Relaxed structures from a DFT study of C on N's site at the threading screw (c-type) dislocation in AlN (P63mc)

They can include metastable forms and reference structures, such as a clean host or a free molecule. Learned potentials proposed many of the starting structures, and made any amorphous part.

The defect in the dipole's cell (Al336CN335, charge -1), relaxed in r2SCAN:
672
Lattice="17.0646 -18.8737 2.4891 20.2065 18.8737 -2.4891 0 0 9.9566" pbc="T T T"
N 17.371 11.675 -1.352
N 26.636 11.688 -1.425
N 15.839 14.34 -1.384
N 20.449 11.698 -1.221
N 23.541 11.702 -1.246
N 18.893 14.414 -1.137
N 21.992 14.411 -1.073
Al 14.233 9.88 -1.025
Al 26.665 9.88 -0.879
Al 15.793 12.556 -0.861
Al 15.806 7.218 -0.82
Al 17.35 9.888 -0.776
N 20.429 17.119 -0.84
Al 25.112 7.197 -0.741
Al 20.449 9.892 -0.66
Al 23.554 9.894 -0.694
Al 25.109 12.582 -0.687
Al 18.906 7.19 -0.642
Al 22.013 7.188 -0.612
Al 18.888 12.595 -0.649
Al 21.996 12.592 -0.591
Al 17.317 15.293 -0.574
Al 17.36 4.501 -0.543
Al 23.598 4.481 -0.489
Al 20.472 4.493 -0.444
Al 20.433 15.289 -0.427
Al 18.931 1.807 -0.207
Al 22.065 1.799 -0.183
N 31.057 1.822 -0.189
Al 28.926 0.96 -0.085
N 4.906 4.509 -0.119
Al 17.336 -0.878 0.116
Al 20.464 -0.88 0.116
Al 1.776 0.89 0.057
Al 4.88 0.886 0.072
Al 35.915 0.889 0.082
N 7.974 4.611 0.093
Al 14.137 -0.922 0.211
Al 23.591 -0.878 0.181
Al 7.928 0.929 0.241
Al 32.678 0.94 0.155
N 9.329 2.069 0.163
N 32.787 4.494 0.163
Al 26.709 -0.951 0.389
N 9.594 7.198 0.406
Al 15.779 -3.576 0.505
Al 6.443 3.596 0.472
N 11.068 -4.494 0.599
Al 25.098 -3.594 0.585
N 11.157 4.494 0.591
N 11.151 9.876 0.551
N 29.795 -4.545 0.681
Al 11.06 1.496 0.669
N 29.679 4.484 0.677
Al 12.672 -3.526 0.826
Al 31.252 3.491 0.841
Al 7.973 6.344 0.808
N 12.708 7.192 0.764
Al 26.621 -6.325 0.914
Al 9.442 3.765 0.878
N 28.18 7.196 0.868
N 14.259 9.879 0.876
N 7.97 -4.482 1.048
Al 28.152 -3.706 0.989
N 31.458 -1.916 1.015
Al 29.738 -1.27 1.045
N 12.875 1.954 1.046
N 26.628 9.882 1.021
N 15.815 12.574 1.039
N 14.285 4.546 1.105
N 15.82 7.201 1.081
N 17.363 9.89 1.125
Al 11.129 -6.282 1.175
N 9.551 -1.739 1.214
N 26.611 4.491 1.152
Al 11.116 6.295 1.17
N 25.075 7.195 1.156
N 20.448 9.897 1.241
N 23.536 9.902 1.206
N 25.084 12.601 1.216
Al 9.568 -8.99 1.31
Al 29.744 -6.32 1.275
N 4.889 -4.47 1.332
Al 29.764 6.264 1.256
N 18.905 7.178 1.259
N 21.995 7.185 1.29
Al 12.672 8.987 1.32
N 18.901 12.609 1.253
N 21.991 12.608 1.309
N 17.348 15.317 1.326
N 17.355 4.468 1.357
N 23.546 4.473 1.413
Al 8.01 -6.3 1.544
Al 31.321 -3.661 1.544
Al 9.559 -3.621 1.507
N 6.417 -1.77 1.516
N 34.38 -1.729 1.545
N 20.452 4.469 1.457
Al 28.217 8.977 1.457
Al 14.23 11.671 1.459
N 20.442 15.312 1.472
N 3.333 -1.763 1.644
N 15.781 1.746 1.593
N 28.12 1.731 1.599
Al 28.172 3.572 1.607
Al 12.707 3.674 1.563
Al 14.239 6.338 1.58
Al 26.658 6.295 1.638
Al 15.791 8.998 1.618
N 18.898 1.765 1.694
N 22.007 1.763 1.721
N 25.073 1.756 1.656
Al 25.101 8.985 1.717
Al 17.342 11.68 1.729
Al 26.646 11.653 1.657
Al 15.784 14.357 1.695
Al 17.341 6.292 1.82
Al 18.896 8.985 1.797
Al 21.999 8.99 1.834
Al 23.546 11.688 1.832
Al 6.457 -3.607 1.903
Al 15.782 3.604 1.926
Al 20.452 6.29 1.925
Al 23.558 6.291 1.875
Al 20.44 11.691 1.856
Al 18.875 14.392 1.939
N 17.321 -0.93 2.011
N 20.452 -0.924 2.017
N 1.781 0.932 1.957
N 4.887 0.934 1.978
N 35.924 0.945 1.975
Al 25.116 3.601 1.997
Al 21.988 14.386 2.003
Al 3.342 -3.595 2.054
N 14.11 -0.975 2.131
N 23.58 -0.93 2.086
N 7.933 0.942 2.105
N 32.697 1.034 2.075
Al 18.898 3.598 2.094
Al 22.011 3.598 2.121
Al 7.873 -0.885 2.215
Al 32.792 -0.878 2.15
Al 10.672 -0.729 2.192
Al 14.148 0.945 2.197
Al 20.424 17.078 2.238
N 18.857 -14.372 2.31
N 18.883 -3.608 2.281
N 22.001 -3.609 2.313
N 26.717 -0.986 2.273
Al 1.776 -0.902 2.342
Al 4.876 -0.908 2.317
Al 35.929 -0.896 2.318
N 15.728 -14.367 2.387
N 15.761 -3.615 2.401
Al 29.259 0.523 2.403
Al 17.334 0.91 2.355
Al 20.454 0.912 2.402
Al 23.553 0.918 2.426
Al 26.56 0.901 2.357
N 10.96 0.988 2.421
N 6.464 3.622 2.378
N 17.308 -11.683 2.499
N 20.422 -11.676 2.479
N 18.873 -8.985 2.521
N 17.322 -6.295 2.5
N 20.434 -6.29 2.457
N 25.111 -3.626 2.486
N 23.519 -11.647 2.606
N 15.762 -8.999 2.627
N 21.98 -8.975 2.562
N 23.548 -6.3 2.565
N 14.186 -11.678 2.671
N 25.098 -8.998 2.747
N 14.21 -6.333 2.693
N 12.643 -3.678 2.732
Al 15.757 -1.766 2.743
Al 18.891 -1.777 2.69
Al 22.011 -1.778 2.724
Al 3.336 1.785 2.651
Al 34.361 1.793 2.704
N 9.548 3.692 2.738
N 8.019 6.323 2.708
Al 17.296 -15.289 2.841
Al 20.407 -15.293 2.836
N 26.65 -6.336 2.814
Al 6.422 1.786 2.763
N 31.26 3.667 2.764
N 12.639 -8.985 2.877
Al 20.44 -4.472 2.938
N 28.188 -3.706 2.888
Al 25.123 -1.787 2.866
Al 14.18 -15.287 2.987
Al 18.866 -12.595 3.018
N 11.068 -11.672 2.981
Al 17.337 -4.475 2.98
Al 23.538 -4.48 3.043
N 29.779 -1.207 2.952
Al 9.487 1.845 3.04
Al 4.897 4.487 2.957
Al 15.76 -12.594 3.111
Al 21.963 -12.586 3.074
Al 17.328 -9.896 3.138
Al 20.424 -9.885 3.109
Al 18.884 -7.181 3.08
Al 21.978 -7.175 3.117
N 11.082 -6.295 3.076
N 11.156 6.272 3.072
Al 23.511 -9.872 3.231
N 9.529 -8.983 3.209
Al 15.79 -7.204 3.195
N 29.775 -6.321 3.173
Al 14.247 -4.534 3.181
Al 7.971 4.519 3.223
Al 32.863 4.53 3.205
N 29.729 6.32 3.157
N 12.704 8.966 3.221
Al 12.648 -12.598 3.347
Al 14.221 -9.893 3.312
Al 25.07 -7.202 3.3
Al 26.6 -4.538 3.323
Al 12.733 -1.954 3.318
Al 28.184 -1.915 3.348
N 7.951 -6.325 3.444
N 9.42 -3.722 3.377
N 31.348 -3.63 3.438
Al 31.311 1.95 3.36
N 28.186 8.999 3.359
N 14.259 11.662 3.36
Al 26.629 -9.886 3.483
Al 12.677 -7.199 3.473
N 12.675 3.521 3.462
N 28.074 3.736 3.511
N 14.251 6.269 3.475
N 26.602 6.343 3.538
Al 9.562 7.187 3.477
N 15.808 8.972 3.517
Al 11.115 -9.897 3.611
Al 28.182 -7.204 3.599
N 25.074 9.004 3.617
Al 11.118 9.879 3.632
N 17.364 11.672 3.628
N 26.628 11.678 3.558
N 15.83 14.348 3.591
Al 11.1 -4.508 3.664
Al 29.738 -4.534 3.748
Al 11.073 4.49 3.687
Al 29.731 4.535 3.735
N 17.352 6.266 3.72
N 18.904 8.974 3.698
N 21.992 8.988 3.736
N 23.538 11.706 3.733
Al 9.562 -7.207 3.83
N 6.42 -3.573 3.813
N 10.964 -1.378 3.794
N 15.795 3.562 3.817
N 20.447 6.272 3.825
N 23.533 6.28 3.778
N 20.447 11.697 3.758
N 18.894 14.406 3.841
N 29.63 1.295 3.935
N 25.07 3.574 3.903
Al 12.662 7.185 3.853
Al 28.212 7.205 3.946
N 21.993 14.413 3.906
N 3.33 -3.567 3.954
N 18.896 3.572 3.993
N 21.991 3.572 4.021
Al 14.225 9.877 3.955
Al 31.213 -1.845 4.109
N 7.898 -0.868 4.062
N 32.824 -0.83 4.051
N 14.142 0.868 4.113
Al 26.657 9.88 4.103
Al 15.787 12.559 4.117
N 20.437 17.116 4.14
Al 7.959 -4.592 4.163
Al 9.283 -2.053 4.201
N 1.781 -0.872 4.243
N 4.87 -0.874 4.217
N 35.946 -0.865 4.215
N 17.327 0.878 4.248
N 26.566 0.869 4.229
Al 14.206 4.486 4.158
Al 26.609 4.597 4.247
Al 15.78 7.188 4.157
Al 25.092 7.221 4.24
Al 17.34 9.88 4.203
N 20.447 0.882 4.303
N 23.543 0.883 4.33
Al 12.488 1.772 4.277
Al 27.99 2.045 4.325
Al 18.891 7.187 4.335
Al 20.443 9.892 4.319
Al 23.547 9.902 4.285
Al 18.886 12.59 4.331
Al 25.108 12.586 4.293
Al 4.889 -4.499 4.409
Al 17.326 4.492 4.432
Al 21.999 7.195 4.368
Al 21.994 12.594 4.388
Al 17.321 15.283 4.408
Al 20.447 4.497 4.534
Al 23.555 4.502 4.492
Al 6.42 -1.807 4.65
N 15.82 -1.82 4.639
N 18.911 -1.806 4.589
N 22.023 -1.807 4.623
Al 34.347 -1.788 4.603
N 3.374 1.814 4.552
Al 15.726 1.803 4.613
N 34.465 1.856 4.591
Al 20.434 15.287 4.553
N 17.3 -15.25 4.74
N 20.416 -15.257 4.737
Al 3.33 -1.803 4.729
N 6.51 1.81 4.665
N 20.453 -4.493 4.84
N 25.156 -1.808 4.761
Al 18.883 1.808 4.765
Al 22.001 1.813 4.81
Al 25.096 1.826 4.787
N 14.18 -15.23 4.879
N 18.872 -12.572 4.919
N 17.342 -4.502 4.88
N 23.57 -4.496 4.945
N 9.691 1.855 4.898
N 4.935 4.502 4.86
N 15.756 -12.564 5.01
N 21.982 -12.568 4.976
N 17.329 -9.889 5.038
N 20.436 -9.879 5.011
N 18.889 -7.189 4.981
N 21.999 -7.183 5.018
Al 1.81 0.891 5.035
Al 35.991 0.899 5.043
Al 17.289 -17.083 5.136
N 23.541 -9.875 5.131
N 15.791 -7.221 5.094
N 14.273 -4.606 5.078
Al 17.364 -0.88 5.083
Al 20.463 -0.879 5.094
Al 4.924 0.883 5.062
N 8.055 4.514 5.115
N 32.906 4.634 5.1
N 12.64 -12.536 5.238
N 14.207 -9.872 5.211
N 25.106 -7.205 5.199
N 26.662 -4.528 5.216
N 12.918 -2.066 5.152
Al 14.317 -0.926 5.236
Al 23.569 -0.873 5.156
Al 8.12 0.923 5.171
Al 32.988 0.952 5.205
N 31.581 2.099 5.201
N 28.279 -1.825 5.252
Al 18.861 -14.392 5.387
N 26.661 -9.896 5.382
N 12.65 -7.195 5.375
Al 18.9 -3.573 5.361
Al 22.001 -3.571 5.394
Al 26.656 -0.814 5.353
N 9.609 7.193 5.375
Al 15.754 -14.388 5.466
N 11.089 -9.875 5.511
N 28.217 -7.215 5.499
Al 20.439 -6.272 5.536
Al 15.801 -3.592 5.467
Al 6.472 3.58 5.467
N 11.154 9.885 5.531
Al 17.324 -11.693 5.577
Al 20.421 -11.686 5.556
Al 18.882 -8.982 5.598
Al 21.976 -8.973 5.643
Al 17.344 -6.283 5.574
Al 23.539 -6.274 5.644
N 11.089 -4.491 5.565
N 29.775 -4.539 5.642
Al 25.098 -3.564 5.574
Al 11.184 -1.498 5.648
N 11.18 4.496 5.582
N 29.744 4.551 5.617
Al 14.221 -11.676 5.741
Al 23.51 -11.671 5.693
Al 15.792 -9.001 5.705
N 9.534 -7.19 5.731
Al 29.915 1.402 5.737
Al 25.079 -8.988 5.827
Al 14.269 -6.344 5.784
Al 9.577 3.524 5.801
Al 8.016 6.293 5.779
N 12.705 7.188 5.75
N 28.181 7.217 5.848
Al 26.63 -6.299 5.895
Al 12.802 -3.765 5.862
Al 28.169 -3.619 5.942
Al 31.427 3.794 5.88
N 14.256 9.887 5.853
Al 12.674 -8.99 5.954
N 9.371 -1.953 6.014
N 31.333 -1.904 6.027
N 14.274 4.484 6.041
N 26.637 9.908 6.003
N 15.811 12.588 6.015
Al 11.114 -11.674 6.059
Al 11.127 -6.296 6.14
N 7.959 -4.544 6.068
N 26.601 4.548 6.124
N 15.812 7.188 6.053
N 25.076 7.216 6.138
N 17.359 9.89 6.102
N 12.695 1.74 6.207
N 28.178 1.904 6.195
Al 11.114 6.28 6.16
Al 29.777 6.312 6.248
N 18.905 7.181 6.237
N 20.448 9.899 6.22
N 23.537 9.911 6.185
N 18.9 12.61 6.232
N 25.094 12.614 6.192
Al 9.568 -8.989 6.286
Al 29.73 -6.308 6.256
N 4.888 -4.463 6.31
N 17.356 4.474 6.335
N 21.997 7.187 6.269
Al 12.673 8.987 6.299
N 21.994 12.612 6.288
N 17.348 15.322 6.31
Al 29.721 -1.17 6.362
N 20.46 4.471 6.436
N 23.559 4.471 6.394
Al 28.221 8.998 6.441
Al 14.226 11.684 6.434
Al 8.004 -6.337 6.546
Al 9.537 -3.675 6.532
Al 31.297 -3.673 6.503
N 34.389 -1.759 6.503
N 6.465 -1.742 6.547
N 15.833 1.775 6.518
Al 12.687 3.619 6.498
Al 14.234 6.299 6.534
N 20.445 15.313 6.452
N 3.349 -1.76 6.631
Al 28.206 3.695 6.611
Al 26.657 6.328 6.645
Al 15.785 8.992 6.592
Al 26.667 11.689 6.636
N 18.919 1.77 6.667
N 22.038 1.767 6.71
N 25.192 1.759 6.691
Al 25.105 9.004 6.7
Al 17.337 11.683 6.706
Al 15.776 14.372 6.677
Al 17.342 6.296 6.798
Al 18.895 8.988 6.775
Al 22.002 8.993 6.813
Al 20.442 11.693 6.834
Al 23.553 11.697 6.81
Al 6.463 -3.601 6.883
N 1.819 0.933 6.936
N 36.005 0.946 6.946
Al 15.79 3.61 6.904
Al 20.455 6.292 6.904
Al 23.564 6.294 6.856
Al 18.875 14.394 6.918
N 17.332 -17.049 7.033
Al 3.346 -3.592 7.037
N 17.36 -0.928 6.99
N 20.465 -0.921 6.996
N 4.936 0.935 6.957
N 33.035 0.946 7.045
Al 25.149 3.613 7.001
Al 21.994 14.39 6.982
N 14.311 -0.94 7.102
N 23.573 -0.923 7.051
Al 32.833 -0.881 7.126
N 8.144 0.978 7.092
Al 18.907 3.602 7.07
Al 22.025 3.601 7.107
Al 8.097 -0.943 7.157
N 26.666 -0.879 7.224
N 30.325 0.388 7.219
Al 11.589 0.715 7.185
Al 14.382 0.885 7.214
Al 20.428 17.083 7.212
N 18.879 -14.369 7.288
N 18.896 -3.607 7.262
N 22.008 -3.604 7.294
Al 1.788 -0.902 7.322
Al 4.913 -0.906 7.301
Al 35.934 -0.895 7.288
Al 17.376 0.914 7.33
N 15.766 -14.352 7.366
N 20.443 -6.292 7.436
N 15.783 -3.617 7.374
N 11.279 -1 7.41
Al 20.482 0.914 7.382
Al 23.628 0.922 7.405
Al 26.88 1.015 7.444
N 6.488 3.619 7.362
N 17.324 -11.675 7.477
N 20.436 -11.678 7.458
N 18.882 -8.985 7.5
N 21.993 -8.981 7.543
N 17.332 -6.296 7.476
N 23.557 -6.292 7.543
N 25.12 -3.593 7.468
N 23.547 -11.673 7.59
N 14.22 -11.633 7.643
N 15.775 -8.984 7.606
Al 3.367 1.786 7.627
N 25.108 -8.993 7.725
N 14.227 -6.318 7.685
N 12.697 -3.692 7.723
Al 18.913 -1.776 7.673
Al 22.021 -1.77 7.705
Al 6.496 1.769 7.699
Al 34.478 1.796 7.74
N 31.318 3.639 7.723
N 9.607 3.678 7.707
N 8.034 6.334 7.671
Al 17.322 -15.286 7.821
Al 20.428 -15.292 7.814
N 26.662 -6.305 7.789
N 28.217 -3.602 7.818
Al 15.826 -1.782 7.764
Al 25.127 -1.738 7.834
N 12.646 -8.969 7.855
Al 20.449 -4.473 7.918
Al 31.443 1.76 7.911
Al 4.911 4.48 7.938
Al 14.221 -15.264 7.956
Al 18.878 -12.592 7.997
N 11.088 -11.643 7.962
N 11.086 -6.269 8.042
Al 17.349 -4.48 7.956
Al 23.552 -4.469 8.02
Al 12.759 -1.848 8.033
Al 15.776 -12.58 8.084
Al 21.978 -12.593 8.057
Al 17.336 -9.891 8.118
Al 20.432 -9.887 8.088
Al 18.891 -7.181 8.058
Al 21.988 -7.176 8.095
N 11.162 6.294 8.062
N 29.752 6.294 8.144
Al 23.527 -9.884 8.208
N 9.533 -8.96 8.188
Al 15.802 -7.195 8.182
N 29.769 -6.282 8.156
Al 14.275 -4.517 8.209
Al 8 4.533 8.153
Al 32.877 4.493 8.225
N 12.711 8.978 8.199
Al 12.7 -12.522 8.337
Al 14.235 -9.866 8.294
Al 25.083 -7.19 8.274
Al 26.636 -4.49 8.281
Al 28.121 -1.762 8.273
C 29.71 -0.533 8.316
Al 9.52 1.953 8.289
N 28.191 8.987 8.339
N 14.27 11.66 8.333
Al 12.681 -7.184 8.447
N 7.99 -6.265 8.441
N 31.338 -3.589 8.399
N 9.568 -3.522 8.431
N 12.829 3.722 8.367
N 28.167 3.67 8.425
N 14.293 6.325 8.435
Al 26.634 -9.89 8.46
N 26.622 6.303 8.536
Al 9.565 7.192 8.46
N 15.822 8.988 8.492
Al 11.121 -9.872 8.593
Al 28.185 -7.189 8.578
Al 11.147 4.505 8.648
N 25.083 8.994 8.597
Al 11.121 9.878 8.609
Al 11.169 -4.492 8.662
Al 29.727 -4.478 8.734
Al 29.756 4.462 8.722
N 17.367 6.275 8.701
N 18.912 8.976 8.676
N 21.998 8.983 8.714
Al 9.578 -7.184 8.822
N 6.448 -3.557 8.775
N 11.289 1.376 8.777
N 15.829 3.576 8.814
N 20.459 6.27 8.803
N 23.547 6.267 8.754
Al 12.681 7.2 8.82
N 3.343 -3.565 8.936
N 25.121 3.546 8.892
Al 28.227 7.179 8.925
N 32.877 -0.825 9.005
N 18.922 3.571 8.97
N 22.021 3.567 9.003
Al 8.035 -4.486 9.123
Al 31.332 -1.808 9.113
N 8.101 -0.863 9.073
N 14.359 0.87 9.06
Al 9.751 -1.772 9.238
N 1.792 -0.873 9.221
N 4.917 -0.872 9.194
N 35.948 -0.862 9.189
N 17.389 0.88 9.23
Al 12.969 2.052 9.192
Al 26.723 4.487 9.207
Al 14.288 4.591 9.157
N 20.491 0.881 9.281
N 23.634 0.869 9.298
Al 4.915 -4.486 9.386
N 26.875 0.782 9.356
N 3.336 1.814 9.527
Al 6.516 -1.799 9.568
N 18.896 -1.803 9.575
N 22.03 -1.804 9.608
Al 34.358 -1.773 9.593
N 6.428 1.825 9.595
N 34.327 1.82 9.644
N 20.433 -15.256 9.715
N 17.321 -15.25 9.723
Al 3.356 -1.798 9.699
N 15.75 -1.804 9.665
N 25.156 -1.833 9.746
Al 15.834 1.809 9.654
Al 25.271 1.768 9.721
N 20.446 -4.491 9.819
N 14.212 -15.239 9.861
N 18.876 -12.568 9.898
N 17.321 -4.493 9.859
N 23.564 -4.505 9.921
N 12.568 -1.852 9.89
N 15.763 -12.558 9.985
N 21.988 -12.572 9.956
N 17.323 -9.879 10.018
N 20.434 -9.879 9.989
N 18.881 -7.184 9.96
N 21.994 -7.185 9.995
Al 17.329 -17.084 10.121
N 23.54 -9.877 10.105
N 15.768 -7.192 10.08
N 14.198 -4.51 10.1
N 28.226 -2.038 10.134
N 12.655 -12.558 10.238
N 14.205 -9.871 10.194
N 25.099 -7.216 10.173
N 26.655 -4.572 10.182
N 12.637 -7.187 10.345
Al 18.89 -3.572 10.338
Al 15.769 -14.379 10.441
Al 18.873 -14.389 10.365
N 26.663 -9.894 10.361
Al 22 -3.572 10.37
Al 20.424 -11.685 10.534
N 11.091 -9.877 10.491
N 28.222 -7.218 10.478
Al 20.435 -6.27 10.513
Al 17.326 -11.686 10.555
Al 18.879 -8.979 10.577
Al 21.975 -8.974 10.618
Al 17.334 -6.275 10.557
Al 23.535 -6.281 10.62
Al 14.227 -11.679 10.73
Al 23.516 -11.673 10.662
Al 15.782 -8.986 10.686
N 9.538 -7.186 10.719
Al 25.075 -8.995 10.803
Al 14.23 -6.291 10.757
Al 12.672 -8.982 10.933
Al 11.119 -11.682 11.04
N 17.278 -17.058 12.023
